Simulation summary

Task: estimate the DFT-r2SCAN result for Mo self-diffusion along the Σ3 (111)[1-10] symmetric tilt grain boundary in bcc Mo (remark: this method missed its lab check).
Answer: vacancy migration barrier along [11̄0] (Mo vacancy) 0.81 eV, vacancy migration barrier along [112̄] (Mo vacancy) 0.84 eV, energy barrier for migration of molybdenum self-interstitials parallel to [11̄0] 1.25 eV and energy barrier for migration of molybdenum self-interstitials parallel to [112̄] 1.25 eV